Calculated properties

CuAu-ordered silver indium selenide (P-4m2) by MACE-MPA-0+D3(BJ) (machine-learned potential) -> compression modulus 47 GPa [measured: AgInSe2 (chalcopyrite, I-42d): bulk modulus 42 GPa]
magnesium hafnate (MgHfO3) (C2/m) by MACE-MPA-0 (machine-learned potential) -> compression modulus 127 GPa
AlB2-type titanium diboride (P6/mmm) by r²SCAN -> compression modulus 261 GPa [measured: bulk modulus 240 GPa (hexagonal, from single-crystal elastic constants)]
Ge2S3Se (P3m1), on the lattice of Sn2S3Se by PBE+D3(BJ) -> compression modulus 13 GPa
Cd2Co2N (Cmmm) by PET-OMat-S (machine-learned potential) (remark: not the ground state) -> compression modulus 97 GPa
GePb2 (Fm-3m) by PBEsol -> compression modulus 47 GPa
L12 NbRh3 by PBE -> compression modulus 253 GPa
C2TaV (P4/mmm) by r²SCAN -> compression modulus 323 GPa